Calculated properties

amorphous In-Ga-Zn oxide (In:Ga:Zn = 2:1:2), In atom (bonded to 5 O; to 6 O without the defect; 2.54 Å from the defect) at an O vacancy (charge +2; the missing O was bonded to 3 In; nearest metals In at 2.5 Å, In at 2.5 Å, In at 2.5 Å, In at 3.3 Å and Zn at 3.4 Å) by r²SCAN (remark: such values missed their lab check, which had only other elements; a learned potential made the glass; includes a lasting rearrangement of the glass; the sign means little, as η is near 1) → QCC C_Q for In-115 -298 MHz, EFG asymmetry parameter η 0.99
the gas-phase reaction CHF3 → CF3 + H by ωB97M(2)//PBE0-D3(BJ) → enthalpy of bond dissociation at 298 K 445.4 kJ/mol
(111) surface of germanium with every outermost atom terminated by a single hydrogen atom, etch step (*Ge)3GeH + HF(g) + HF(g) → (*Ge)3GeF + HF(g) + H2(g) (HF replacing H, with a second HF as the proton's relay), A_cell = 1.25 nm² by r2SCAN+rVV10 → lower bound on the imaginary frequency of the transition state 670 cm^-1
GaN (gallium nitride), N interstitial (N_i), charge 0, spin 1/2, about Cs symmetry, nucleus: Ga with 4 N at 1.89 to 1.94 Å, 2.63 Å from the atom with the most spin, mean of 2 alike by r2SCAN on HSE06 geometries (remark: the isotropic part lacks core polarization; in a test radical the isotropic part was over 25% off the all-electron value) → Fermi contact term for ⁶⁹Ga 211 MHz, Ga-69 dipolar hyperfine constant A_dip (A∥ = A_iso + 2A_dip) 21.9 MHz
non-crystalline HfO2 carrying 6.7 OH per nm² of surface, surface Hf atom (bonded to 6 O and H; 3.3 Å below the adsorbate-free surface's top heavy atom) beside intact adsorbed SiHMe3, 0.84 nm⁻² coverage by r2SCAN on r2SCAN+rVV10 geometries (remark: one small patch, and a learned potential made the glass) → atoms-in-molecules (AIM) charge on Hf in the ground state 2.60 e, Bader charge on core-ionised Hf, counting the hole's positive charge 2.73 e
amorphous Al2O3 bearing 7.2 fluorine atoms per square nanometer, C atom (bonded to 2 H, C and S) of intact adsorbed EtSH, 0.90 nm⁻² coverage by HSE06 ΔSCF on r2SCAN+rVV10 geometries (remark: not checked against measurements; one small patch, and a learned potential made the glass; the surface is metastable, as it has a lower form; a bond of the surface opens) → core-level C 1s binding-energy shift (relative to C bonded to 2 H, C and S in gaseous EtSH) 0.73 eV
gas-phase ligand exchange Pt(acac)2 + AlH(CH3)2 → PtH(acac) + Al(acac)(CH3)2, acac: acetylacetonate by transition-state theory with Eckart tunneling on ωB97M-V//ωB97X-D3(BJ) (remark: not checked against measurements; overstated, as the saddle lies below the reactants; the pair may be trapped as a complex) → log10 of the fraction of collisions leading to reaction at 100 °C (high-pressure limit) -2.7, log10 of the fraction of collisions leading to reaction at 200 °C (high-pressure limit) -3.3, log10 of the fraction of collisions leading to reaction at 300 °C (high-pressure limit) -3.7, log10 of the fraction of collisions leading to reaction at 400 °C (high-pressure limit) -3.9
atomic F adsorbed on bare Si0.5Ge0.5(100), with buckled dimers (p(2×2)), adsorbate density 0.82 nm^-2 by ωB97M-V//r2SCAN+rVV10 (remark: the same calculation in r2SCAN+rVV10 missed its lab check; one random arrangement of the alloy) → adsorption energy, defined as E(adsorbate/surface) − E(surface) − E(free adsorbate) -5.48 eV, E(adsorbate/surface) − E(surface) − ½E(F2) -4.67 eV
Rh(acac)2 adsorbed on Al/Rh-terminated RhAl(110), acac: acetylacetonate by rev-vdW-DF2 → shortest Rh-Al distance (adsorbate Rh, surface Al) 2.38 Å, shortest Rh(adsorbate)–Rh(surface) bond length 2.99 Å, shortest C-Rh distance (adsorbate C, surface Rh) 2.26 Å, shortest O-Al distance (adsorbate O, surface Al) 1.86 Å, shortest C-Al distance (adsorbate C, surface Al) 2.54 Å, shortest O-Rh distance (adsorbate O, surface Rh) 2.23 Å
ligand-transfer intermediate in the gas-phase reaction NbBr5 + Al(C2H5)3 → Nb(C2H5)Br4 + Al(C2H5)2Br, in the singlet state, with the new bonds and those yet to be cleaved by ωB97M-V//ωB97X-D3(BJ) (remark: not checked against measurements) → 298 K enthalpy referenced to the isolated reactants -75.1 kJ/mol
mono-H-terminated Si(111), one H per top-layer Si, etch step (*Si)SiH2F + HCl(g) → *SiH + SiH2ClF(g) (HCl breaking the last Si-Si back bond), 1.15 nm² slab cell by transition-state theory on RPBE//r2SCAN+rVV10 (remark: r2SCAN+rVV10 missed its lab check on barriers) → log10 of the reaction rate per free site (s⁻¹) from the gas at 1 Torr and 25 °C -23.0, log10 of the reaction rate per free site (s⁻¹) from the gas at 1 Torr and 250 °C -12.2, log10 of the reaction rate per free site (s⁻¹) from the gas at 1 Torr and 600 °C -6.3
α-cristobalite SiO2(101) with 4.9 Q3 silanols (single Si-OH) per nm², reaction O-TaCl4* + Si2H6 → O-TaHCl3* + SiH2(SiH3)Cl (ligand swap with a co-reactant; following O-H* + TaCl5 → O-TaCl4* + HCl; the grafted Ta is bonded to one O and one OH of the surface), in-plane supercell area 1.63 nm² by transition-state theory on HSE06-D3(BJ)//r2SCAN+rVV10 (remark: not checked against measurements) → log10 of the rate coefficient in s⁻¹ for crossing the barrier out of the adsorbed state at 300 °C 2.9, log10 of the rate coefficient in s⁻¹ for crossing the barrier out of the adsorbed state at 400 °C 4.2
the gas-phase dissociative electron attachment e⁻ + P(NH2)3 → P(NH2)2 + NH2⁻ by B2GP-PLYP-D3(BJ)//ωB97X-D3(BJ) (remark: not checked against measurements) → thermochemical threshold Eth(0 K) 2.78 eV
beta-gallium(III) oxide (C2/m, No. 12), oxygen divacancy (VO–VO), O sites: CN = 3 to Ga, d_avg = 1.91 Å, and CN = 4 to Ga, d_avg = 2.01 Å, M = 1 μB (q = +3), 0 μB (q = +2), metastable at q = +2 by HISS (remark: one charge is never the lowest (negative U); the pair isn't bound at some charges; such values missed their lab check) → vertical emission energy for radiative capture of an electron by the defect in charge state +3 1.40 eV, vertical excitation energy from the defect level to the CBM, initial charge state +2 4.45 eV
reaction Mo((CH3)3CN)2(N(CH3)2)2* → Mo((CH3)3CN)2(CH3NCH2)(N(CH3)2)* + H* on Mo(110) precovered with 9.1 NH per nm², slab cell with a surface area of 1.75 nm² by RPBE//rev-vdW-DF2 (remark: the layer rearranges into a higher form than its reference, and a lower one may exist; it binds differently on the clean surface) → difference in gas-referenced transition-state energy between the covered and clean surfaces (covered − clean) 4.94 eV
bare W(110), Hf atom (bonded to 4 N) of intact adsorbed Hf(NMe2)4, coverage 0.88 per nm² by r2SCAN ΔSCF on r2SCAN+rVV10 geometries (remark: its lab check passed, but had no case like this; its calibration, in a metal, may not carry over; at best metastable, as a reacted form is lower; less sure for a transition metal in a compound) → Hf 4f7/2 core-level binding energy (CLBE, Fermi-level reference, aligned to one measured peak) 15.03 eV
bare (0001)-oriented ruthenium surface, Cl atom (in Cl3OW; bonded to W, and to Ru of the surface) of reacted WOCl4 (split into Cl3OW (on Ru) and Cl (on Ru)), 0.99 nm⁻² coverage by RPBE ΔSCF on r2SCAN+rVV10 geometries (remark: its lab check passed, but had no case like this; other products may be lower) → Cl 2p3/2 core-level binding energy (CLBE, Fermi-level reference, aligned to one measured peak) 199.14 eV
an adlayer of OH on Si-terminated IrSi(011) (axes b < a < c), 1.57 nm² cell by rev-vdW-DF2 (remark: not checked against measurements; the surface itself rearranges; at best metastable in rev-vdW-DF2) → mean energy of formation per adsorbate from H2O(g) and H2(g) at 12.7 per nm² -0.59 eV
hydrolysis of the Si–N bond in the silicon nitride cluster model SiF3-NH2 by water in aqueous solution, in neat water with 3 additional explicit waters, associative route by r2SCAN-D4/SMD//B3LYP-D4 (remark: this method missed its lab check; in ωB97M-V/SMD it lies below a neighboring minimum, so is no barrier from that side) → free energy of the hydrogen-transfer transition state TS2 with respect to the isolated reactants at 25 °C 2.7 kJ/mol, TS3 Gibbs energy vs. free reactants (2 H transfers, 25 °C) -3.6 kJ/mol
C (carbon) (Fd-3m, No. 227), interstitial O atom (O_i), charge 0, C2 symmetry, further mode above the host's phonon bands: the highest of 2, largest on a C with 4 C as neighbours by r²SCAN → vibrational frequency in the harmonic approximation 1450 cm^-1
amorphous oxide with a metal composition of In:Ga:Zn = 1:1:2, Zn atom (bonded to 4 O at 1.96 to 2.04 Å), pristine, quenched model 1 by HSE06 on r2SCAN geometries (remark: such values missed their lab check; a learned potential made the glass) → zinc-67 quadrupolar coupling C_Q 9.6 MHz
amorphous InGaZnO4, In atom (bonded to 6 O; 2.97 Å from the defect) at interstitial H (charge -1; as a hydroxyl; nearest metals Zn at 2.5 Å, Ga at 2.6 Å, Ga at 2.6 Å, Zn at 2.7 Å and In at 3.0 Å) by r²SCAN (remark: not checked against measurements; a learned potential made the glass; it may ionize in a larger cell; metals trap two of the electrons, and in HSE06 such forms are almost never as stable as charge +1; includes a lasting rearrangement of the glass; without the cell's charged background, about 0.2 eV higher per unit of positive charge; with the core hole its sign may differ) → initial-state ΔBE(In 1s) vs. the In mean in the defect-free film -0.06 eV, initial-state indium 1s core-electron binding energy minus that of the same atom without the defect 0.24 eV
formation of cyclo[C(CCH2)CCHCHCH]* and H* from cyclo[C(CCH3)CCHCHCH]* on the NiAl(110) facet with Al/Ni termination by RPBE//rev-vdW-DF2 → activation energy from the adsorbed reactant 0.78 eV
parallel bilayer of SnS2 on H-MoTe2 midway between AbA BcA and AbA CaB stacking, stacking listed bottom to top, anions in uppercase, layers strained to a common in-plane lattice constant by LDA (remark: not checked against measurements; rough, as the gap is nearly or fully closed) → energy change on going from AbA BcA to this stacking 43.01 meV per unit cell, vdW gap d_vdW (atomic plane to atomic plane) 3.190 Å, electrostatic potential offset between vacuum plateaus (top minus bottom) -173.7 mV
otherwise hydrogen-covered 4H-SiC(0001), reaction BH2* → BH* + H* (decomposition of an adsorbed fragment; the group's H moves to a surface Si atom that is two bonds from its site) at two neighbouring top atoms (Si-BH2 and bare Si), in-plane supercell area 0.98 nm² by transition-state theory on ωB97M-V//r2SCAN+rVV10 with a CCSD(T) cluster correction (remark: r2SCAN+rVV10 missed its lab check on barriers) → log10(k/s⁻¹) at 1100 °C 10.0, log10(k/s⁻¹) at 1350 °C 10.4, log10(k/s⁻¹) at 1600 °C 10.7
vitreous AlN, one Ar atom, saddle point at one simulation cell's bottleneck, ring of 5 Al + 5 N, centred 1.44 Å from the closest atom of the pristine glass, closest contact Ar···Al 2.21 Å by r2SCAN+rVV10 (remark: a learned potential made the glass; bonds of the glass change; a lower path may be missing) → highest harmonic frequency of the guest (host atoms fixed) 390 cm^-1, 2nd highest harmonic frequency of the guest (host atoms fixed) 190 cm^-1
LaRh2Si2 (I4/mmm), r2SCAN structure by LAK → G/A (ballistic) across (001) 0.556 ×10¹⁵ S/m², G/A (ballistic) across (100) 0.390 ×10¹⁵ S/m², G/A (ballistic) across (110) 0.380 ×10¹⁵ S/m², G/A (ballistic) across (101) 0.434 ×10¹⁵ S/m², G/A (ballistic) across (111) 0.408 ×10¹⁵ S/m²
dissociative electron attachment to gas-phase ScOF yielding O⁻ and ScF by ωB97M-V//ωB97X-D3(BJ) (remark: not checked against measurements; spin-contaminated) → thermochemical threshold Eth(0 K) 5.10 eV
the gas-phase dissociation TaCl4(dmae) → TaCl4 + dmae, dmae: 2-dimethylaminoethoxo by PBE0-D3(BJ)//ωB97X-D3(BJ) (remark: not checked against measurements) → bond dissociation energy (BDE) at 0 K 4.69 eV
gas-phase dissociative ionization e⁻ + ScCl2(OEt) → ScCl(OEt)⁺ + Cl + 2 e⁻ by ωB97M-V//ωB97X-D3(BJ) (remark: not checked against measurements) → thermochemical threshold Eth(0 K) 11.52 eV
subsurface interstitial O under the Si-terminated NbSi2(10-12) surface, the most weakly bound atom of an adsorbed layer of 4.9 O atoms/nm² (5 per cell), with the others left on the surface, most stable site up to 2.15 Å deep by r2SCAN+rVV10 on rescaled rev-vdW-DF2 geometries (remark: the same calculation in rev-vdW-DF2 missed its lab check on pure metals) → ΔE vs. O(ads) 1.65 eV
L12 TiIr3 (Pm-3m) by RPBE (remark: not checked against measurements) → ρ₀λ product (constant mean free path approximation) 7.95 ×10⁻¹⁶ Ω m²